First-principles data

| Formula | Symmetry | Case | Theory | Result |
|---|---|---|---|---|
| SrCuBiS3 | Cmcm | neutral S vacancy (6-fold site), 36-atom cell | r²SCAN | largest host-atom relaxation distance 0.394 Å |
| Y2Fe2CSn2 | C2/m | (010) surface, 8.1 Å film | HSE | D(E) averaged from about 0.2 eV below to about 0.2 eV above EF 0.360 states/eV per atom; spin polarization around the Fermi energy 29.76 %; maximum local spin moment 2.305 μ_B |
| Au2Cu2Sn | #107 | Pd_Au (10-fold site), on 1 of 10 sublattice sites | HSE12 | D(E) averaged from about 0.4 eV below to about 0.4 eV above EF 0.236 states/eV per atom |
| orthorhombic barium vanadium sulfide(110) surface | - | slab thickness = 23.0 Å | HISS | total magnetic moment per atom 0.20 μB per atom |
| MgCoCrS4 | Imma | P substituting for S (next to 2 Co, 1 Cr and 1 Mg), 1 in 16 | WC | total spin magnetic moment of the cell 11.04 μ_B; maximum local spin moment 2.827 μ_B |
| Sn3Sb4 | C2/m | Ga substituting for Sn (site 1 of 3), 1 in 18 | HSE | D(E) averaged from about 0.4 eV below to about 0.4 eV above EF 0.266 states/eV per atom |
| C2CrN2Ti3 | #99 | B_C (next to 1 Cr and 5 Ti), on 1 of 8 sublattice sites | MACE-MPA-0 (machine-learned potential) | substitution energy E_sub 0.98 eV |
| Y2Sc3AlN6 | C2 | Ga substituting for Sc (site 2 of 3), 1 in 9 | r²SCAN | calculated maximum bandgap in the neighbourhood of the Fermi energy 1.012 eV; calculated gap between the highest occupied and lowest unoccupied levels 1.012 eV |